Simulation summary

When N-site Br in aluminium nitride (defect charge of +2) is calculated with PBEsol (partly with r²SCAN force constants) + T-matrix (remark: not checked against measurements; the defect's scattering is probably a little low; a weak resonance can come from the cell's size), the resonance frequency for phonon scattering is 3.9 THz.